DFT results

| Crystal | Space group | Case | Functional | Remark | Result |
|---|---|---|---|---|---|
| Ge₂Si | Imma, No. 74 | +1.5% shear, axes [001] and [100] | PET-OMAD-S (machine-learned potential) | - | energy relative to the unstrained cell 0.855 meV/atom; shear stress 0.825 GPa |
| Ge₂Ni₇PtSi₆ | Pm, No. 6 | +1.2% (010) biaxial strain | MACE-MPA-0 (machine-learned potential) | - | energy relative to the unstrained cell 1.500 meV/atom; mean in-plane stress, positive in tension 1.550 GPa |
| MoO₁₂W₃ | P4, No. 75 | ε_biax = -3.6% in the (100) plane, all other strains zero | PET-MAD-S 1.6 (machine-learned potential) | - | energy relative to the unstrained cell 22.18 meV/atom; mean in-plane stress, positive in tension -8.028 GPa |
| Pt2SnSi | Pmn21 | -1% biaxial strain in the (001) plane | DFT (PBEsol) | doubtful | energy relative to the unstrained cell 2.486 meV/atom |
| BeSO4 | I-4 | -3% uniaxial strain along [110], other dimensions held | PBE+D3(BJ) | - | energy relative to the unstrained cell 2.606 meV/atom; uniaxial stress, positive in tension -2.071 GPa |
| Al₆N₅P | P3m1, No. 156 | +2% (0001) biaxial strain | r2SCAN meta-GGA | doubtful | energy relative to the unstrained cell 9.890 meV/atom |
| MoPt₂Si₃ | Pmc2₁, No. 26 | uniaxial [100] strain of +3%, laterally clamped | PET-OMat-S (machine-learned potential) | - | energy relative to the unstrained cell 11.39 meV/atom; uniaxial stress, positive in tension 7.974 GPa |
| AlGaN₂ | P3m1, No. 156 | -3% (0001) biaxial strain | PET-OMAD-S (machine-learned potential) | - | energy relative to the unstrained cell 27.77 meV/atom; mean in-plane stress, positive in tension -14.16 GPa |
| GeSb₂Se₂Te₂ | - | nanosheet, uniaxial strain ε_xx = +0.75%, x ∥ shortest lattice vector | DFT (PBEsol) | - | energy relative to the unstrained cell 0.238 meV/atom; uniaxial stress, positive in tension 0.642 N/m |
| Ga₂InSb₃ | Imm2, No. 44 | ε_biax = +2% in the (001) plane, all other strains zero | PBE+D3(BJ) | - | energy relative to the unstrained cell 7.654 meV/atom; mean in-plane stress, positive in tension 1.882 GPa |
| Ga₂In₂SeTe₃ | Fmm2, No. 42 | -2.25% (001) biaxial strain | DFT-LDA | - | energy relative to the unstrained cell 7.553 meV/atom; mean in-plane stress, positive in tension -2.013 GPa |
| CaH₄Mg | P2₁/m, No. 11 | -2.25% (010) biaxial strain | DFT (PBE) | - | energy relative to the unstrained cell 2.903 meV/atom; mean in-plane stress, positive in tension -1.810 GPa |